According to PBE0-D3(BJ) on r2SCAN+rVV10 geometries, one NO molecule in densified a-SiO2 (at the bottleneck of one simulation cell, in a ring of 8 Si and 8 O, centered 1.93 Å from the nearest atom of the unperturbed glass, shortest O–O contact 2.39 Å) (remark: not checked against measurements; the glass is a bond-switching model; the search can miss sites where the gas takes an electron or reacts) has an ETS − E_gas for permeation (TS: highest point of the easiest path through the glass, gas: free-gas reference state) of 1.06 eV and an activation energy for diffusion, from the most stable site to the top of the easiest path through the glass of 1.30 eV.
According to r2SCAN+rVV10, one H2 molecule in H12Si108 model of a-Si:H with 10% H (one amorphous cell, at the diffusion path's bottleneck, nearest atom 2.23 Å from its center in the gas-free matrix, minimum penetrant–matrix distance H–Si 2.25 Å) (remark: not checked against measurements; a learned potential made the glass; for the intact gas, which may also react with the glass; the gas only turns or shifts at the saddle; the barrier is only a lower bound for its path) has an ETS − E_gas for permeation (TS: highest point of the easiest path through the glass, gas: free-gas reference state) of 1.41 eV, an activation energy for diffusion, from the most stable site to the top of the easiest path through the glass of 1.25 eV and a zero-point vibrational energy correction to the permeation barrier height of 0.08 eV.
According to r2SCAN+rVV10, one HF molecule in phosphosilicate glass (P/Si molar ratio 0.125, simulated as Si32P4O74) (diffusion bottleneck of a single cell, in an Si6P2O8 ring, centered 2.18 Å from the closest atom of the guest-free glass, closest contact d(H–O) = 1.66 Å) (remark: not checked against measurements; the glass is a bond-switching model) has an ETS − E_gas for permeation (TS: highest point of the easiest path through the glass, gas: free-gas reference state) of 0.09 eV, an activation energy for diffusion, from the most stable site to the top of the easiest path through the glass of 0.81 eV and a zero-point vibrational energy correction to the permeation barrier height of 0.08 eV.
According to r2SCAN on r2SCAN+rVV10 geometries, one H2O molecule in a-SiOCN (11 at.% H, Si40O40N18C10H14 supercell) (remark: not checked against measurements; the glass is a bond-switching model; for the intact gas, which may also react with the glass; in some cells the top is approximate, as no saddle converged) has a median activation energy of permeability for 5 model cells (peak of the lowest-barrier path across the glass, gas-phase reference) of 0.25 eV and a median percolation barrier for diffusion through 5 glass cells, each measured from its deepest site of 0.85 eV.
According to PBE0-D3(BJ) on r2SCAN+rVV10 geometries, one CO2 molecule in organosilicate glass (SiCOH) with two methyl groups to three Si (modelled as Si27C18O45H54) (remark: not checked against measurements; the glass is a bond-switching model; in some cells one of the path's saddles is unconfirmed, so the barrier may be too low, or a lower path may be missing, or what the saddle joins is unconfirmed, or the top is approximate, as no saddle converged) has a median activation energy of permeability for 5 model cells (peak of the lowest-barrier path across the glass, gas-phase reference) of 0.05 eV and a median percolation barrier for diffusion through 5 glass cells, each measured from its deepest site of 0.37 eV.
According to PBE0-D3(BJ) on r2SCAN+rVV10 geometries, one H2O molecule in OSG (SiCOH) with a Si-CH2-Si to Si-O-Si ratio of 1:3 (Si32C16O48H32 cell) (site: one cell's bottleneck, ring: 9 Si, 3 C, 6 O, center to nearest atom of undisturbed glass: 0.74 Å, shortest contact: H–H 1.85 Å) (remark: not checked against measurements; the glass is a bond-switching model) has an ETS − E_gas for permeation (TS: highest point of the easiest path through the glass, gas: free-gas reference state) of 0.47 eV and an activation energy for diffusion, from the most stable site to the top of the easiest path through the glass of 1.00 eV.
According to rev-vdW-DF2 on r2SCAN+rVV10 geometries, one H2 molecule in amorphous SiO2 with one OH group to six Si (modelled as Si36O75H6) (at one cell's bottleneck, in a ring of 9 Si and 9 O atoms, centred 1.75 Å from the nearest atom of the undisturbed glass, closest contact H to H 2.06 Å) (remark: not checked against measurements; the glass is a bond-switching model) has an ETS − E_gas for permeation (TS: highest point of the easiest path through the glass, gas: free-gas reference state) of 0.38 eV and an activation energy for diffusion, from the most stable site to the top of the easiest path through the glass of 0.52 eV.
At the r2SCAN+rVV10 level, one Ar atom in amorphous HfSiO4 network (diffusion bottleneck of a single cell, in an Hf3Si4O7 ring, centered 1.96 Å from the closest atom of the guest-free glass, closest contact d(Ar–O) = 2.47 Å) (remark: not checked against measurements; a learned potential made the glass; bonds of the glass change) shows an ETS − E_gas for permeation (TS: highest point of the easiest path through the glass, gas: free-gas reference state) of 2.02 eV, an activation energy for diffusion, from the most stable site to the top of the easiest path through the glass of 2.00 eV and a zero-point vibrational energy correction to the permeation barrier height of 0.03 eV.